Computed values

4H-SiC (space group P63mc), Rh on Si's site, 4H polytype, charge +1, on the Si site with 4 C at 1.89 to 1.90 Å, atom: Rh with 4 C at 1.97 to 2.00 Å, part of the defect | r2SCAN ΔSCF (remark: such values missed their lab check, which had only other elements) | Rh 3d core-level shift with respect to the rhodium interstitial in the -1 charge state: 2.84 eV | initial-state term of ΔEB(Rh 3d) (reference: interstitial Rh, defect charge -1): 2.90 eV | core-hole screening contribution to the Rh 3d binding-energy shift with respect to the rhodium interstitial with charge -1: -0.06 eV